Computed values

Ru<sub>2</sub>PdNi<sub>3</sub>GeSi<sub>2</sub> (Amm2), ordered, space group Amm2, 33% unlike pairs by DFT-r2SCAN => D<sub>calc</sub> 9.163 g/cc, mean nearest-neighbour (NN) spacing 2.333 Å, unit-cell edge length a 7.458 Å, unit-cell edge length b 10.09 Å, cell length c 5.911 Å
TaMoCo<sub>5</sub>Ni (P4/mmm) by DFT-r2SCAN => D<sub>calc</sub> 11.32 g/cc, mean nearest-neighbour (NN) spacing 2.518 Å, unit-cell edge length a 3.605 Å, cell length c 7.115 Å, average of the 12 shortest interatomic distances from the Mo site 2.522 Å
ZrTaCoNi<sub>3</sub> (Cm), ordered, space group Cm, 42% unlike pairs by DFT-r2SCAN => D<sub>calc</sub> 10.70 g/cc, mean nearest-neighbour (NN) spacing 2.507 Å, unit-cell edge length a 8.334 Å, unit-cell edge length b 4.802 Å, cell length c 8.336 Å, cell angle beta (conventional cell) 109.3 °
Ir<sub>3</sub>CuAl<sub>6</sub> (P3m1) by DFT-r2SCAN => D<sub>calc</sub> 8.655 g/cc, mean nearest-neighbour (NN) spacing 2.490 Å, unit-cell edge length a 4.164 Å, cell length c 10.25 Å, average of the 11 shortest interatomic distances from the Ir site 2.655 Å
VNiGe (P-62m) by DFT-r2SCAN => D<sub>calc</sub> 7.709 g/cc, mean nearest-neighbour (NN) spacing 2.416 Å, unit-cell edge length a 6.003 Å, cell length c 3.774 Å, minimum Ni–neighbor distance d<sub>min</sub> 2.324 Å
Ga<sub>3</sub>B<sub>5</sub>N<sub>7</sub>P (P3m1) by DFT-r2SCAN => D<sub>calc</sub> 4.689 g/cc, mean nearest-neighbour (NN) spacing 1.636 Å, unit-cell edge length a 2.889 Å, cell length c 19.21 Å, average distance from the B site to its first coordination shell 1.685 Å
Ti<sub>3</sub>SSe<sub>3</sub>Te<sub>2</sub> (P3m1) by r²SCAN+D3(BJ) => D<sub>calc</sub> 5.329 g/cc, mean nearest-neighbour (NN) spacing 2.564 Å, unit-cell edge length a 3.580 Å, cell length c 18.75 Å, average of the 6 shortest interatomic distances from the Ti site 2.600 Å
CsHTe (P2<sub>1</sub>/m), P = 1 GPa by DFT-PBEsol => D<sub>calc</sub> 4.712 g/cc, mean nearest-neighbour (NN) spacing 2.116 Å, shortest H–neighbor distance in the first coordination shell 1.683 Å, longest H–neighbour distance in the first coordination sphere 1.683 Å, volume change -17.41 %